* bare GaAs(110), band of the antisymmetric deformation of CH3 bonded to N (3 modes per cell) at the reacting site after the step SiMe3(NMe2) → SiMe3* + NMe2*, supercell cross-section 1.4 nm²: GGA-PBEsol (remark: not checked against measurements; the product may have lower forms; rough, from few k-points) IR intensity per cell summed over both in-plane directions 68 km/mol
* α-Al2O3 (0001) (hydroxylated, bridging OH: 15.3 nm⁻²), C atom (in C4H12N2Zr; bonded to 3 H and N; one of 4 alike) of the adsorbed product of the step O-H* + O-Zr(NMe2)3* → (O)2Zr(NMe2)2* + HNMe2 (earlier: Zr(NMe2)4 binds at O-H and loses NMe2 as HNMe2), 0.73 nm⁻² coverage: r2SCAN ΔSCF on r2SCAN+rVV10 geometries (remark: not checked against measurements; the product may have lower forms) shift in C 1s binding energy from C bonded to 3 H and N in gas-phase Zr(NMe2)4 (mean over 8 atoms) -1.12 eV, initial-state part of the C 1s shift (relative to C bonded to 3 H and N in gaseous Zr(NMe2)4, a mean over 8 such atoms) -0.39 eV, final-state (screening) component of the C 1s core-level shift relative to C bonded to 3 H and one N neighbour in gaseous tetrakis(dimethylamido)zirconium, averaged over 8 such atoms -0.73 eV
* shorted capacitor of tetragonal (P42/nmc) Hf0.5Zr0.5O2 (100) between O-ended RuO2(100) electrodes, 8 cation planes thick, ordered alloy, clamped to the polar phase's lattice, pseudocubic indices, fourfold axis in the plane along the polar phase's long axis, rutile RuO2 strained to fit the film, abrupt single-domain model: spin-polarized r2SCAN+rVV10 on geometries relaxed without spin (remark: not checked against measurements; an electrode reconstructed; an energy is sensitive to spin; the reference film became distorted at an interface) excess energy over the otherwise identical capacitor with a polar film 0 meV per formula unit
* baddeleyite (ZrO2), F_i-Cl_O complex, charge +1, spin 1/2, on the O site with 3 Zr at a mean 2.09 Å, about C1 symmetry, nucleus: O with 3 Zr at 2.18 to 2.37 Å and 1 Cl at 2.21 Å, with the most spin: PBEsol on HSE06 geometries (remark: this charge is never the stable one) ¹⁷O A_iso -33.2 MHz, electron–nuclear dipolar coupling constant T for ¹⁷O (A∥ = A_iso + 2T) -84.2 MHz, electric quadrupole interaction constant eQV_zz/h of O-17 -7.48 MHz, atomic spin population (Voronoi partitioning) 0.535 electrons
* cubic AlNi3 (Pm-3m), diffusion of interstitial nitrogen, NH3 and H2 partial pressures of 1 bar each, dilute-solution approximation, compound formation neglected: PBEsol + harmonic transition-state theory on rescaled r2SCAN geometries and vibrations (remark: not checked against measurements; run without spin, though r2SCAN would give the crystal moments; beyond the dilute limit, so only a formal value) common logarithm of the permeability coefficient in atoms per metre per second at 400 °C 3.6, common logarithm of the permeability coefficient in atoms per metre per second at 800 °C 11.5
* 5-layer stack of H-MoTe2 in AbA BcB CaC BcB CaC stacking, stacking listed bottom to top, anions in uppercase: r2SCAN+rVV10 unit-cell parameter frozen at the single-layer value 3.536 angstrom
* α-quartz SiO2(0001), geminal silanol density 9.7 nm⁻², OH-to-Cl conversion 0.7 nm⁻², recoil ejection of SiCl(OH) from the surface, T = 0 K, supercell area 1.44 nm², outward normal recoil of the whole SiCl(OH) species, with its Si atom 1.60 Å deeper than the topmost atom and 2 Si–O bonds to the surface: HSE06 on r2SCAN geometries (remark: not checked against measurements) neutral SiCl(OH) removal energy at frozen geometry 10.71 eV
* Zr replacing Al near the interface of an amorphous ZrO2 layer on amorphous Al2O3, at a depth of 2.0 Å in amorphous Al2O3 from interface 1, 5-fold coordinated by O: HSE (remark: one site in one model; shallow levels aren't counted) charge state stable throughout the band gap of amorphous ZrO2 1 e
* solid Hf(C8H13O3)2(OiPr)2 (C8H13O3 has SMILES CC([O-])=CC(=O)OC(C)(C)C), crystal of discrete molecules packed in C2/c, 2 f.u. in the primitive cell: rev-vdW-DF2 (remark: this method missed its lab check on differences between like compounds; melting and decomposition are ignored; this method overstates metal-organics' vapor pressures, on average over tenfold; this functional's sublimation energies depend on the pseudopotentials) log₁₀(P_sat/Pa) at 100 °C 0.0
* interstitial Au in amorphous HfSiO4, charge state +1, E_F at midgap, averaged over the lowest-energy site of each cell: r2SCAN+rVV10 on r2SCAN geometries (remark: not checked against measurements; a learned potential made the glass) E_sol vs. bulk Au 1.59 eV, solution energy with a gas-phase Au atom as reference -2.23 eV
* the reaction (Cp)* → cyclo[CCHCHCHCH]* + H* on Sc/Si-terminated ScSi(010) (axes c < a < b): r2SCAN+rVV10//rev-vdW-DF2 (remark: not checked against measurements) reaction energy for separately adsorbed reactants and products 0.42 eV
* bare ruthenium (0001) substrate, band of the rock of CH3 bonded to N (mixed with the antisymmetric deformation of CH3 bonded to N; the highest in wavenumber of 4 such; 5 modes per cell) at the reacting site after the step Ta(NMe2)5 → Ta(NMe2)4* + NMe2*, supercell cross-section 1.0 nm²: r2SCAN+rVV10 (remark: the product may have lower forms) fraction of the band's vibrational character from the assigned motion 74 %
* wurtzite AlN (P63mc), P on Al's site, charge -1, spin 1/2, about Cs symmetry, nucleus: Al with 4 N at 1.87 to 1.90 Å, 6.63 Å from the atom with the most spin, mean of 2 alike: HSE (remark: this charge is never the stable one; rough, as it's sensitive to the k-mesh; the isotropic part lacks core polarization) isotropic component of the aluminum-27 hyperfine interaction 6.60 MHz, axial part b of the aluminum-27 hyperfine interaction (A∥ = A_iso + 2b) 0.22 MHz
* gas-phase electron-impact dissociative ionization Mn(SiH3)(CO)4 + e⁻ → SiH3⁺ + Mn(CO)4 + 2e⁻: r2SCAN-D4//ωB97X-D3(BJ) (remark: not checked against measurements; a ground state's spin is unsure) thermochemical onset at 0 K 10.77 eV
* tetragonal HfSiO4 (I4_1/amd), Ti_Hf-Si_Hf complex, charge -1, spin 1/2, about Cs symmetry, nucleus: Ti with 7 O at 1.97 to 2.21 Å, part of the defect and with the most spin: HSE (remark: transition-metal guests' couplings missed their lab check; much of the isotropic part may be the PAW potential's error; the orbital term is left out, and may be large) ⁴⁷Ti principal hyperfine coupling constant (smallest in magnitude) 14.1 MHz, ⁴⁷Ti principal hyperfine coupling constant (intermediate in magnitude) 42.4 MHz, ⁴⁷Ti principal hyperfine coupling constant (largest in magnitude) 78.2 MHz, a_iso^core(⁴⁷Ti) 63.6 MHz
* initially bare Ge(100), with buckled dimers (p(2×2)), after adsorbing 3.1 S per nm², removal of one surface atom as Ge(g), 1.28 nm² cell: RPBE//r2SCAN+rVV10 (remark: not checked against measurements; a rebuilt layer, which a real surface needn't reach; an upper bound) removal energy of the most easily removed site found, with surface species providing any ligands 4.09 eV
* C_O-H complex near the a-Al2O3/a-InGaZnO4 interface, 2.8 Å from interface 1 on the amorphous InGaZnO4 side: HSE (remark: one site in one model; a metastable level; the glass itself may hold the carrier; includes a wider rearrangement of the stack; an unsure charge correction; its depth differs with its charge; this method missed its lab check) thermodynamic transition level ε(+4/+3) relative to the valence band maximum of amorphous InGaZnO4 1.86 eV
* TiAl3 (I4/mmm), I migration by the interstitial mechanism, at rest I takes a site of Al and pushes that atom out, in the fastest direction, nearly isotropic, under 1 bar each of HI and H2, as if the solution stayed dilute and no compound formed: RPBE + harmonic transition-state theory on rescaled r2SCAN geometries and vibrations (remark: not checked against measurements; the lowest interstitial has a host atom off its site, which may take a high barrier to reach; a lower, broken-up form of the interstitial isn't counted; the small cell strains the saddle, raising its energy; one saddle of the network is mostly a move of host atoms, with an assumed prefactor; a lower path may have been missed; reaching this path from the most stable site may cost more) common logarithm of the permeability coefficient in atoms per metre per second at 100 °C -82.8, common logarithm of the permeability coefficient in atoms per metre per second at 400 °C -38.5, common logarithm of the permeability coefficient in atoms per metre per second at 800 °C -17.8
* cubic Zn3MgSe4 (P-43m), Sb_Zn defect, chemically ordered alloy, elemental reservoirs (Δμ_i = 0 for all species): HSE (remark: not checked against measurements) ΔH_f (E_F = E_VBM + E_g/2) 2.81 eV, ground-state defect charge for E_F − E_V = E_g/2 1 e, charge-state +3 formation energy (E_F at the VB maximum) 1.02 eV, charge-state +2 formation energy (E_F at the VB maximum) 1.04 eV, charge-state +1 formation energy (E_F at the VB maximum) 1.49 eV, charge-state 0 formation energy (E_F at the VB maximum) 3.45 eV
* attack of aqueous F⁻, accompanied by NH4⁺, on SiO2 (modeled by the Si(OSiH3)3-OH cluster) with rupture of the Si–O bond, 3 more waters included explicitly, 1 mol dm⁻³ etchant with its components already associated, proceeds associatively: ωB97M-V/C-PCM//B3LYP-D4 (remark: this method missed its lab check) ΔG(INT) vs. separated reactants (adduct, 25 °C) 23.5 kJ mol⁻¹, ΔG_TS2 (Si-O breaking + H transfer, T = 25 °C, relative to the free reactants) 54.5 kJ mol⁻¹, ΔG(separated reactants → product complex) at 25 °C 41.0 kJ mol⁻¹
* reaction Ti(CH3)2Cp2* → Ti(CH3)2(Cp)* + (Cp)* on Si-terminated C49-TiSi2(021) (axes a < c < b): harmonic transition-state theory on r2SCAN+rVV10//rev-vdW-DF2 (remark: the same calculation in rev-vdW-DF2 missed its lab check on barriers; the path may rise further; the barrier may be far too high, as the path may not begin at the reactant's lowest pose; only an estimate, as no saddle converged) 200 °C forward rate constant, log10(k/s⁻¹) -1.5, 300 °C forward rate constant, log10(k/s⁻¹) 1.2, 400 °C forward rate constant, log10(k/s⁻¹) 3.1, log10 of the reverse rate constant in s⁻¹ at 300 °C, per site at unit coverages -0.3, log10 of the reactive sticking coefficient at 300 °C -5.2
* SiH3N(CH3)2* → N(CH3)2* + SiH3* over CoSi(100) terminated by Co and Si, PF3 precoverage 4.3 nm⁻², cell cross-section 1.17 nm^2: RPBE//rev-vdW-DF2 (remark: only an estimate, as no saddle converged) energy of the activated complex relative to the reactant in the gas phase 3.22 eV, coverage-induced shift of the transition-state energy from its clean-surface value, both relative to the gas phase 2.98 eV
* substitutional Cl at the O site in a-InGaZnO with In:Ga:Zn = 10:1:1, in place of an O atom that had three In nearest neighbors at 2.01, 2.12 and 2.14 Å: HSE (remark: a learned potential made the glass; not checked against measurements; one site in one model; one of its charges may have a lower form; includes a lasting rearrangement of the glass) charge-state transition level (+/−) under the CBM -0.96 eV
* intermediate formed when Ta(CH3O)5 undergoes gas-phase ligand exchange with SiH2Cl2 to yield Ta(CH3O)4Cl and SiH2ClOCH3, singlet state, old and new bonds both present: ωB97X-D3(BJ) Si–O separation for the bond created by the reaction 1.87 angstrom, MBO(Si–O) for the bond formed during the reaction 0.58